SnPdSc (P-62m, no. 189) / DFT-r2SCAN / 400–700 nm absorption cross section per volume of a sphere in water in the small-particle limit: 17 μm²/μm³ / 700–1350 nm absorption cross section per volume of a sphere in water in the small-particle limit: 6.8 μm²/μm³
Mg2Cu7Al12 (P-6) / DFT-r2SCAN / 400–700 nm absorption cross section per volume of a sphere in water in the small-particle limit: 7.6 μm²/μm³ / 700–1350 nm absorption cross section per volume of a sphere in water in the small-particle limit: 2.4 μm²/μm³
AuPt2Ba2 (Immm, no. 71) / DFT-r2SCAN / 400–700 nm absorption cross section per volume of a sphere in water in the small-particle limit: 16 μm²/μm³ / 700–1350 nm absorption cross section per volume of a sphere in water in the small-particle limit: 6.1 μm²/μm³
Rh2NiS4 (Imma, no. 74) / DFT-r2SCAN / 400–700 nm absorption cross section per volume of a sphere in water in the small-particle limit: 18 μm²/μm³ / 700–1350 nm absorption cross section per volume of a sphere in water in the small-particle limit: 6.5 μm²/μm³
Al2FeY6 (P-62m, no. 189) / DFT-r2SCAN / 400–700 nm absorption cross section per volume of a sphere in water in the small-particle limit: 21 μm²/μm³ / 700–1350 nm absorption cross section per volume of a sphere in water in the small-particle limit: 7.0 μm²/μm³
CuPt2Mg (I4/mmm, no. 139) / DFT-r2SCAN / 400–700 nm absorption cross section per volume of a sphere in water in the small-particle limit: 19 μm²/μm³ / 700–1350 nm absorption cross section per volume of a sphere in water in the small-particle limit: 4.8 μm²/μm³
AlAu6Ba (P4/mmm, no. 123) / DFT-r2SCAN / 400–700 nm absorption cross section per volume of a sphere in water in the small-particle limit: 32 μm²/μm³ / 700–1350 nm absorption cross section per volume of a sphere in water in the small-particle limit: 3.9 μm²/μm³
In4PdLa (Cmcm, no. 63) / DFT-r2SCAN / 400–700 nm absorption cross section per volume of a sphere in water in the small-particle limit: 16 μm²/μm³ / 700–1350 nm absorption cross section per volume of a sphere in water in the small-particle limit: 3.9 μm²/μm³